Simulation summary

r2SCAN predicts that ZnAlPS (R3m) has a density of 3.22 g/cm³, an energy above competing phases of -8 meV/atom and a cohesive energy of 3.72 eV/atom.
r2SCAN predicts that Sc$_{2}$Hf$_{3}$N$_{4}$ (C2/m, no. 12) has a density of 9.80 g/cm³, an energy above competing phases of 71 meV/atom, a cohesive energy of 6.97 eV/atom and a states at Fermi level of 0.31 per eV per atom.
r2SCAN+U gives GdCuW$_{2}$O$_{8}$ (P-1, no. 2) a density of 7.89 g/cm³ and an energy above competing phases of 23 meV/atom.
r2SCAN+rVV10 predicts that Bi$_{6}$TeO$_{12}$ (R-3, no. 148) has a density of 8.97 g/cm³, an energy above competing phases of 17 meV/atom and a cohesive energy of 4.05 eV/atom.
r2SCAN+U predicts that double perovskite strontium magnesium molybdate (I4/m, no. 87) has a density of 5.28 g/cm³ and an energy above competing phases of -35 meV/atom.
r2SCAN predicts that Sr2ZnSi (P21/m) has a density of 3.79 g/cm³, an energy above competing phases of 29 meV/atom, a cohesive energy of 2.82 eV/atom and a states at Fermi level of 0.09 per eV per atom.
r2SCAN predicts that HfIr$_{2}$ (Cmmm, no. 65) has a density of 19.52 g/cm³, an energy above competing phases of -6 meV/atom, a cohesive energy of 7.79 eV/atom and a states at Fermi level of 0.54 per eV per atom.
PBEsol predicts that pyrochlore samarium dititanate has a density of 6.39 g/cm³ and an energy above competing phases of 33 meV/atom.
PBEsol predicts that Ti$_{3}$OsB$_{4}$ (Amm2, no. 38) has a density of 7.88 g/cm³, an energy above competing phases of 200 meV/atom and a states at Fermi level of 0.39 per eV per atom.
r2SCAN+U predicts that BaMo4(PO4)6 (P1) has a density of 3.77 g/cm³ and an energy above competing phases of 4 meV/atom.
r2SCAN gives YTaRu$_{2}$ (P4/mmm, no. 123) a density of 11.15 g/cm³, an energy above competing phases of -22 meV/atom, a cohesive energy of 6.61 eV/atom and a states at Fermi level of 0.35 per eV per atom.
r2SCAN+rVV10 predicts that Ti$_{2}$CuSb$_{3}$ (P-4m2, no. 115) has a density of 7.44 g/cm³, an energy above competing phases of 69 meV/atom, a cohesive energy of 4.07 eV/atom and a states at Fermi level of 0.60 per eV per atom.
r2SCAN+rVV10 gives CaGeSe$_{2}$ (P4/mmm, no. 123) a density of 4.68 g/cm³ and a cohesive energy of 4.14 eV/atom.
r2SCAN predicts that PdIn (Pm-3m) has a density of 10.53 g/cm³, an energy above competing phases of 6 meV/atom, a cohesive energy of 3.82 eV/atom and a states at Fermi level of 0.31 per eV per atom.
r2SCAN gives SrCo$_{2}$B$_{2}$ (I4/mmm, no. 139) a density of 5.53 g/cm³, an energy above competing phases of -29 meV/atom, a cohesive energy of 5.01 eV/atom and a states at Fermi level of 0.22 per eV per atom.
r2SCAN predicts that Li2CdTiO4 (I-42m) has a density of 4.16 g/cm³ and an energy above competing phases of 59 meV/atom.
r2SCAN gives ordered Ba$_{0.5}$Ca$_{0.5}$Te$_{2}$ (P4/nbm, no. 125) a density of 5.38 g/cm³, an energy above competing phases of 34 meV/atom and a cohesive energy of 3.52 eV/atom.
r2SCAN+rVV10 gives ordered Mg$_{0.25}$Zn$_{0.75}$Se (I-42m, no. 121) a density of 4.78 g/cm³, an energy above competing phases of 17 meV/atom and a cohesive energy of 3.18 eV/atom.
r2SCAN+rVV10 gives La$_{2}$MgTiO$_{6}$ (lanthanum magnesium titanate) (P2$_{1}$/c, no. 14) a density of 6.12 g/cm³, an energy above competing phases of -50 meV/atom and a cohesive energy of 6.86 eV/atom.
r2SCAN+rVV10 gives Sc3Hf2Sb3 (P63/mcm) a density of 8.02 g/cm³, an energy above competing phases of 29 meV/atom, a cohesive energy of 5.14 eV/atom and a states at Fermi level of 0.48 per eV per atom.
r2SCAN gives A15 Mo$_{3}$Ir a density of 12.95 g/cm³, an energy above competing phases of 73 meV/atom and a states at Fermi level of 1.11 per eV per atom.
r2SCAN gives MnZn8 (I4/mmm) a density of 7.58 g/cm³, an energy above competing phases of 24 meV/atom, a cohesive energy of 1.69 eV/atom and a states at Fermi level of 0.29 per eV per atom.
r2SCAN gives ZrIrGe (Pnma) a density of 11.75 g/cm³, an energy above competing phases of -96 meV/atom, a cohesive energy of 6.53 eV/atom and a states at Fermi level of 0.58 per eV per atom.
r2SCAN+rVV10 predicts that Ga$_{2}$Se$_{5}$ (I4/m, no. 87) has a density of 5.21 g/cm³, an energy above competing phases of 39 meV/atom and a cohesive energy of 3.25 eV/atom.
r2SCAN predicts that LaAgTe$_{2}$ (P3m1, no. 156) has a density of 6.05 g/cm³, an energy above competing phases of 44 meV/atom and a cohesive energy of 4.02 eV/atom.
r2SCAN predicts that AlB2-type terbium diboride has a density of 8.13 g/cm³, an energy above competing phases of 17 meV/atom and a states at Fermi level of 0.30 per eV per atom. Experiment gives it a density of 8.34 g/cm³ (hexagonal, theoretical density).
r2SCAN gives Ca$_{3}$Sn$_{2}$O$_{7}$ (Cmc2$_{1}$, no. 36) a density of 4.99 g/cm³, an energy above competing phases of 25 meV/atom and a cohesive energy of 5.33 eV/atom.
r2SCAN predicts that Sc$_{3}$Se$_{2}$S$_{2}$ (C2/m, no. 12) has a density of 3.97 g/cm³, an energy above competing phases of 2 meV/atom and a states at Fermi level of 0.29 per eV per atom.
r2SCAN gives CdInSbTe (Pmn21) a density of 5.61 g/cm³, an energy above competing phases of 16 meV/atom and a cohesive energy of 2.46 eV/atom.
r2SCAN+rVV10 gives CuAu$_{2}$AsSe$_{4}$ (I-4, no. 82) a density of 7.43 g/cm³, an energy above competing phases of 142 meV/atom, a cohesive energy of 3.17 eV/atom and a states at Fermi level of 0.25 per eV per atom.
r2SCAN predicts that Y$_{2}$ZrN$_{2}$ (Immm, no. 71) has a density of 5.88 g/cm³, an energy above competing phases of 128 meV/atom, a cohesive energy of 6.17 eV/atom and a states at Fermi level of 0.60 per eV per atom.
r2SCAN gives BaCa2MgSi2O8 (P-3) a density of 4.08 g/cm³, an energy above competing phases of -8 meV/atom and a cohesive energy of 6.12 eV/atom.